Q: What does WC give for tetragonal Cu2Ag3F7 in I4/mmm, #139 (P = 16 GPa)?
A: The density of states within about 0.4 eV of the Fermi level is 0.279 states/eV per atom.

Q: What does PBEsol give for monoclinic Ni4W3NbGe4 in Pm, #6 (+1.5% (001) biaxial strain)?
A: The density of states within about 0.4 eV of the Fermi level is 0.482 states/eV per atom, the energy relative to the unstrained cell is 6.153 meV/atom and the mean in-plane stress, positive in tension is 4.886 GPa.

Task: estimate the BEEF-vdW result for monoclinic Al6Te7Se in Pm, #6 (remark: doubtful: the average over energy may be far from the value at the Fermi level itself, and can even change the other way).
Answer: density of states within about 0.4 eV of the Fermi level 0.192 states/eV per atom

Task: estimate the r2SCAN result for tetragonal NiSr2O4 in I4/mmm, #139 (in the ferromagnetic phase).
Answer: density of states within about 0.4 eV of the Fermi level 0.762 states/eV per atom and largest spin moment on one atom 0.401 μB